Computed values

TaW2 (space group Cmmm)
functional: BLYP
DOS near E$_F$ (about ±0.2 eV): 0.432 states/eV per atom

HfSe2 (space group R-3m), on the lattice of TiSe2
functional: hybrid DFT (HSE06)
DOS near E$_F$ (about ±0.2 eV): 0.050 states/eV per atom

ordered LaZn$_2$Al$_{0.5}$Ga$_{1.5}$ (space group C222)
functional: r2SCAN+SOC
remark: doubtful
DOS near E$_F$ (about ±0.2 eV): 0.331 states/eV per atom

Nb$_4$CN$_3$ (space group Pmm2)
functional: hybrid DFT (HSE06)
DOS near E$_F$ (about ±0.2 eV): 0.349 states/eV per atom